PBE gives As replacing Se in Sn₃PtS₇Se (R3m) (on 1 of 4 sublattice sites) a total spin moment ms of the cell of 0.999 μ_B and a largest on-site spin moment of 0.479 μ_B.